Calculated properties

| Formula | Space group | Functional | r2SCAN Eg w/o SOC [eV] | lab value |
|---|---|---|---|---|
| C4H6O2N2 | P21/c, no. 14 | r2SCAN | 4.67 | - |
| Na3YSc2S6 | C2/m | r2SCAN | 2.25 | - |
| KDP | P2/c, no. 13 | r2SCAN | 5.65 | KH2PO4 (I-42d): band gap = 6.95 eV (298 K) |
| In2GaAs3 | I-4m2 | r2SCAN | 0.27 | - |